interstitial O near the interface of monoclinic HfO2(001) on amorphous SiO2, 6.3 Å into the monoclinic HfO2 from interface 1, bonded to 3 Hf + 1 O at charge +2, bonded to 3 Hf at charge -2 / DFT-r2SCAN (remark: one site in one model; a metastable level in HSE06; the defect moves or rebonds away from this site; its depth differs with its charge; the same calculation in HSE06 missed its lab check) / E(-1/-2) − Ev, m-HfO2: 1.27 eV